We ran DFT (PBEsol) on LuYOsAu (F-43m) and found that its theoretical density is 13.64 g/cc, its mean nearest-neighbour distance is 2.953 Å, its a is 6.819 Å and its average distance from the Au site to its 8 nearest neighbors is 2.953 Å.